Simulation summary

crystal & system & method & shortest bond from adsorbate C to surface Rh [Å] & shortest bond from adsorbate H to surface Rh [Å] & longest C-C bond length within the adsorbate [Å] \\
\hline
cod adsorbed on Rh(111) & cod: 1,5-cyclooctadiene & rev-vdW-DF2 & 2.17 & 2.01 & 1.53 \\